{"compound": "Os4S3Sb4Te", "space_group": "P1", "method": "DFT-HSE06", "calculated E_gap [eV]": 1.71}
{"compound": "CPRu2Y", "space_group": "Cmcm", "system": "(100) slab, 5.6 Å thick film", "method": "r2SCAN+SOC", "remark": "doubtful: it includes the strain energy of another functional's geometry", "surface energy per unit area [J m-2]": 2.20}